{"formula": "calcium indium bismuth nitride Ca3InBi2N", "sg": "Immm, #71", "xc": "HSE06", "calculated band-gap energy (incl. SOC) [eV]": 0.00}
{"formula": "thallium neptunium tin selenide Tl3NpSn2Se6", "sg": "C2/m, #12", "xc": "r2SCAN+rVV10", "calculated band-gap energy (incl. SOC) [eV]": 0.00}
{"formula": "yttrium ruthenium tin silicide Y2RuSnSi", "sg": "C2/m, #12", "xc": "r2SCAN", "calculated band-gap energy (incl. SOC) [eV]": 0.00}
{"formula": "Sc6Si2TeSe3", "sg": "C2/m, #12", "xc": "HSE06", "calculated band-gap energy (incl. SOC) [eV]": 0.00}
{"formula": "intermetallic Hf2Ni2Ga", "sg": "Cmmm, #65", "xc": "r2SCAN", "calculated band-gap energy (incl. SOC) [eV]": 0.00}
{"formula": "TiPt", "sg": "P21/m", "xc": "r2SCAN", "calculated band-gap energy (incl. SOC) [eV]": 0.00}
{"formula": "lanthanum iridium platinum telluride La8Ir3PtTe4", "sg": "R-3m, #166", "xc": "r2SCAN+rVV10", "calculated band-gap energy (incl. SOC) [eV]": 0.00}
{"formula": "intermetallic V3NiIr2", "sg": "Cmmm, #65", "xc": "r2SCAN", "calculated band-gap energy (incl. SOC) [eV]": 0.00}
{"formula": "Ta3W2Rh", "sg": "P4/mmm", "xc": "r2SCAN", "calculated band-gap energy (incl. SOC) [eV]": 0.00}
{"formula": "lanthanum hafnium iridium silicide La2HfIr4Si3", "sg": "P-4m2, #115", "xc": "r2SCAN", "calculated band-gap energy (incl. SOC) [eV]": 0.00}
{"formula": "SrMg2IrGa", "sg": "P4/mmm", "xc": "r2SCAN", "calculated band-gap energy (incl. SOC) [eV]": 0.00}
{"formula": "W2C", "sg": "Pbcn", "xc": "r2SCAN", "calculated band-gap energy (incl. SOC) [eV]": 0.00, "observed": "band gap 0 eV (orthorhombic, metallic, no gap)"}
{"formula": "CuRh2Te4", "sg": "Fd-3m", "xc": "HSE06", "calculated band-gap energy (incl. SOC) [eV]": 0.00}
{"formula": "intermetallic CaYAu4Zn2", "sg": "P4/mmm, #123", "xc": "r2SCAN", "calculated band-gap energy (incl. SOC) [eV]": 0.00}
{"formula": "intermetallic Sc3HfIr4", "sg": "I4/mmm, #139", "xc": "r2SCAN", "calculated band-gap energy (incl. SOC) [eV]": 0.00}
{"formula": "Zr2IrAl3", "sg": "R-3m", "xc": "r2SCAN", "calculated band-gap energy (incl. SOC) [eV]": 0.00}
{"formula": "La2Y4Sb3N2", "sg": "I4/mmm, #139", "xc": "r2SCAN+rVV10", "calculated band-gap energy (incl. SOC) [eV]": 0.00}
{"formula": "Ba2CmSbO6", "sg": "R-3", "xc": "r2SCAN", "calculated band-gap energy (incl. SOC) [eV]": 2.74}
{"formula": "Y6As2TeSe3", "sg": "C2/m, #12", "xc": "HSE06", "calculated band-gap energy (incl. SOC) [eV]": 0.00}
{"formula": "BaSbAs", "sg": "Amm2", "xc": "HSE06", "calculated band-gap energy (incl. SOC) [eV]": 0.00}
{"formula": "CoIrAl2", "sg": "P4/mmm", "xc": "r2SCAN", "calculated band-gap energy (incl. SOC) [eV]": 0.00}
{"formula": "nickel palladium telluride Ni2PdTe3", "sg": "P2_1/m, #11", "xc": "r2SCAN+rVV10", "calculated band-gap energy (incl. SOC) [eV]": 0.00}
{"formula": "magnesium nickel antimonide MgNi4Sb", "sg": "F-43m, #216", "xc": "r2SCAN", "calculated band-gap energy (incl. SOC) [eV]": 0.00}
{"formula": "tantalum vanadium telluride TaV3Te8", "sg": "P-6m2, #187", "xc": "r2SCAN+rVV10", "calculated band-gap energy (incl. SOC) [eV]": 0.00}
{"formula": "Ti4TaIn3", "sg": "I4/mmm", "xc": "r2SCAN", "calculated band-gap energy (incl. SOC) [eV]": 0.00}
{"formula": "intermetallic Fe3Pt4Ga", "sg": "Pmmm, #47", "xc": "r2SCAN", "calculated band-gap energy (incl. SOC) [eV]": 0.00}
{"formula": "RuIrS4", "sg": "P21/c", "xc": "r2SCAN", "calculated band-gap energy (incl. SOC) [eV]": 0.00}
{"formula": "intermetallic SrIrZn", "sg": "Imma, #74", "xc": "r2SCAN", "calculated band-gap energy (incl. SOC) [eV]": 0.00}
{"formula": "lanthanum bismuth nitride La4Bi2N", "sg": "I4/mmm, #139", "xc": "r2SCAN+rVV10", "calculated band-gap energy (incl. SOC) [eV]": 0.00}
{"formula": "intermetallic Pd2InSn", "sg": "Imma, #74", "xc": "r2SCAN", "calculated band-gap energy (incl. SOC) [eV]": 0.00}
{"formula": "ordered Ta0.5Nb0.5Si2", "sg": "C2/m, #12", "xc": "r2SCAN", "calculated band-gap energy (incl. SOC) [eV]": 0.00}
{"formula": "Rh3Te4", "sg": "Fd-3m", "xc": "r2SCAN", "calculated band-gap energy (incl. SOC) [eV]": 0.00, "observed": "Rh3Te4 (Cr3S4 type, C2/m): band gap 0 eV (metallic, no gap)"}